Computed values

Within r²SCAN, CaWB4 (P6/mmm) is found to have a wavelength at the reflectance minimum of 520 nm and a reflectance at the local minimum of the reflection spectrum of 39 %.

Y4HfIr5 (No. 123) was studied in r²SCAN, where its wavelength at the reflectance minimum equals 450 nm and its reflectance at the local minimum of the reflection spectrum equals 33 %.

Within r²SCAN, Mn2Al (No. 139) is found to have a wavelength at the reflectance minimum of 420 nm and a reflectance at the local minimum of the reflection spectrum of 44 %.

ZrTiCS (No. 187) was studied in r²SCAN, where its wavelength at the reflectance minimum equals 440 nm and its reflectance at the local minimum of the reflection spectrum equals 32 %.

HfZr2NiIr2Ga3 (No. 38) was studied in r²SCAN, where its wavelength at the reflectance minimum equals 540 nm and its reflectance at the local minimum of the reflection spectrum equals 47 %.

Within r²SCAN, ordered Fe3Ga0.5Al0.5 (No. 123) is found to have a wavelength at the reflectance minimum of 460 nm and a reflectance at the local minimum of the reflection spectrum of 55 %.

Within r²SCAN+rVV10, Sr2IrP (No. 38) is found to have a wavelength at the reflectance minimum of 500 nm and a reflectance at the local minimum of the reflection spectrum of 38 %.

Ca2NiSi (No. 38) was studied in r²SCAN, where its wavelength at the reflectance minimum equals 440 nm and its reflectance at the local minimum of the reflection spectrum equals 34 %.